RuNiAl12 (Amm2), neutral Ru interstitial, 28-atom cell
functional: HSEsol
N(E) within ~0.4 eV of E_F: 0.313 states/eV per atom

RhNaSe2 (R-3m), neutral Se_Rh, relative to the pure elements, supercell of 28 atoms
functional: LDA
remark: doubtful: it includes the strain energy of another functional's geometry
defect formation energy: 1.71 eV

Pt2Ni3 (I4/mmm), (101) surface, 5.3 Å film
functional: HSE06
near-E_F spin polarization: -1.22 %
largest on-site spin moment: 1.261 μB

ordered TiTa0.5Nb0.5C2 (R-3m), neutral Ti_Ta, 32-atom simulation cell
functional: PBEsol+DMFT
largest long-lived d-shell local moment in the paramagnetic state: 0.058 μB
largest unscreened (instantaneous) d-shell local moment: 1.648 μB

Mn6SiGe3 (R3m)
functional: PBEsol
N(E) within ~0.4 eV of E_F: 0.967 states/eV per atom
near-E_F spin polarization: 40.69 %
largest on-site spin moment: 1.088 μB
excess enthalpy over a mechanical mixture of R-3m Mn3Ge2 and R-3m Mn3Si2: -3.027 meV/atom

CsY2TlSe4 (P-6m2)
functional: r²SCAN
unit-cell edge length a: 4.203 Å
lattice parameter c: 16.12 Å
theoretical density: 5.597 g/cm^3
average nearest-neighbour interatomic distance: 3.031 Å
smallest interatomic separation: 2.888 Å

ordered YP0.75Sb0.25 (Cmmm)
functional: PBEsol
average volume per atom: 23.5 Å³/atom

Ca2CuO3 (Immm), In substituting for Cu, 1 in 5
functional: HSE06
N(E) within ~0.4 eV of E_F: 0.111 states/eV per atom

Ag3Pd3CaSr2Ba3 (C2)
functional: HSE06
formation enthalpy: -0.46 eV/atom

Lu2O3 (R-3c), (10-11) surface, thickness t = 9.2 Å
functional: HSE03
ionisation energy: 5.83 eV

Mg2TiO4 (Pbam), Bi substituting for Ti, 1 in 4
functional: HSE06
remark: doubtful: it includes the strain energy of another functional's geometry
substitution energy: 8.51 eV

Ag3MgCa2 (P-3m1)
functional: r²SCAN
average volume per atom: 22.8 Å³/atom

PtMgAs (F-43m), (110) surface, thickness t = 12.8 Å
functional: r2SCAN+SOC
remark: doubtful: it includes the strain energy of another functional's geometry
surface formation energy: 0.94 J m⁻²

ZnNi2La2 (Immm)
functional: r²SCAN
formation enthalpy: -0.32 eV/atom

marcasite-type RuN2, W_Ru, 1/8 substitution
functional: r²SCAN
substitution energy: -0.45 eV

Al5RuTi (P4/mmm), neutral V_Ti, relative to the pure elements, supercell of 28 atoms
functional: r²SCAN
defect formation energy: 1.72 eV

SrCu2Se2 (P-3m1)
functional: PBEsol
formation enthalpy: -0.84 eV/atom

AgAu2PdCa4 (R-3m), neutral V_Ag, 32-atom simulation cell
functional: LDA
N(E) within ~0.4 eV of E_F: 0.569 states/eV per atom

Al12Ru (Im-3)
functional: PBEsol
N(E) within ~0.4 eV of E_F: 0.281 states/eV per atom
G_H: 63.38 GPa
VRH-averaged elastic modulus E: 157.0 GPa
elastic tensor component C11: 180.6 GPa
elastic tensor component C12: 60.03 GPa
elastic tensor component C44: 65.55 GPa

LiSbO2 (P4/nmm)
functional: PBEsol
direction-averaged hole mass m_h (harmonic mean): 0.406 m0

Ag3O (P-31m)
functional: HSEsol
computed energy band gap: 0.00 eV

Zn2CdMg3Te6 (P1), Sb_Te (site 5 of 6), 1/24 substitution
functional: optPBE-vdW
remark: doubtful: it includes the strain energy of another functional's geometry
substitution energy: 1.99 eV

Al2NiIr2Ru3, (110)-oriented film, thickness: approx. 8 Å, indexing: ordered cell
functional: PBEsol
N(E) within ~0.2 eV of E_F: 1.035 states/eV per atom

spinel Mg2SiO4, Zr_Mg, 1/8 substitution
functional: r2SCAN+D3(BJ)-ATM
substitution energy: 3.15 eV

ordered MgGa0.5AlIn0.5O4 (Cm)
functional: PBEsol
average volume per atom: 10.5 Å³/atom

Ni5Pt (P4/mmm)
functional: r2SCAN+rVV10
formation enthalpy: 0.01 eV/atom

Ga9NAs8 (P31m), neutral As_Ga (site 1 of 4), relative to the pure elements, supercell of 36 atoms
functional: r²SCAN
defect formation energy: 1.70 eV

delafossite InAgO2, Fe_In, with 14.3% iron
functional: MS1
remark: doubtful
computed maximum bandgap in the neighbourhood of the Fermi energy: 0.598 eV
observed: undoped InAgO2 (α, delafossite, R-3m): band gap = 1.92 eV

AlSr (R-3m)
functional: PBEsol
average volume per atom: 35.7 Å³/atom

SnNbHf2S8 (P2/m), P_S (next to 1 Hf and 2 Sn), 1/16 substitution
functional: optB88-vdW
N(E) within ~0.4 eV of E_F: 0.223 states/eV per atom

IrNbTa2 (P42/mmc), Pt_Ir, 1/8 substitution
functional: PBEsol
substitution energy: 0.08 eV

ordered Hf0.5Zr0.5As0.5P0.5 (P-3m1), (11-20) surface, thickness t = 9.2 Å
functional: HSE06
N(E) within ~0.2 eV of E_F: 0.317 states/eV per atom